At the r²SCAN level, C4S4V7Zr in C2/m (two solute atoms near each other) shows a closest separation of the Zr atom pair of 3.002 angstrom.